First-principles data

formula; symmetry; case; functional; CBM depth below vacuum [eV]
InGa₂As₃(100); Imm2; film thickness 10.2 Å; DFT-PBE; 4.10